Simulation summary

La4Ni6Pt2SiGe7 (I-42m) by DFT (PBEsol) -> D(E) averaged from about 0.4 eV below to about 0.4 eV above E_F 0.599 states/eV per atom, G_VRH 50.41 GPa, aggregate Young's modulus Y (VRH) 134.1 GPa, second-order elastic constant C11 160.1 GPa, second-order elastic constant C12 114.0 GPa, second-order elastic constant C13 111.1 GPa
C₄H₈N₃O₄P (P1) by r²SCAN+D3(BJ) (remark: doubtful) -> electron band mass 4.68 mₑ
Co₃Ni₄Pd (C2/m) by EAM (force field) (remark: without LO-TO splitting) -> maximum zone-center phonon frequency (no LO-TO splitting) 298 cm^-1
ordered SrZr₀.₅Ti₀.₅O₃ (P4/mmm), lattice fixed to that of Ca₂ZrTiO₆ by AM05+U (remark: doubtful) -> electron band mass 0.70 mₑ
As₂AuBa₂Cu (P6̄m2), at 6 GPa by OFR2 -> D(E) averaged from about 0.2 eV below to about 0.2 eV above E_F 0.089 states/eV per atom
BiCoTi₃ (P2₁/m) by r2SCAN meta-GGA -> E_form -0.2 eV atom⁻¹
Cu₂V (Immm) by PET-OMat-S (machine-learned potential) -> wavenumber of the lowest-lying optical phonon at the Brillouin zone centre (negative if imaginary) 140.9 cm^-1
AlInS₂Se (Cmc2₁), +3% biaxial (010) strain at constant perpendicular cell length by LMBJ -> orientationally averaged effective hole mass (harmonic average) 1.191 mₑ